First-principles data

amorphous SiO2 with 2.1 OSiMe3 and 2.1 OH per nm², etch step (*O)3Si(OH) + HF(g) + H2O(g) → (*O)2SiF(OH) + *OH + H2O(g) (HF breaking the Si-O back bond, with H2O as the proton's relay), at the Si that starts bonded to O at 1.60, O at 1.61, O at 1.62 and O at 1.65 Å, whose 1.61 Å bond breaks, 1.45 nm² cell by rev-vdW-DF2//r2SCAN+rVV10 (remark: not checked against measurements; one patch of a glass that a learned potential made; one site of one small amorphous model) => co-adsorption energy of both molecules before reaction (negative if bound) -1.12 eV, reaction energy (from the separated reactants to the separated products) 0.81 eV, reaction energy (from the separated reactants to the separated products, at the best site found) -0.94 eV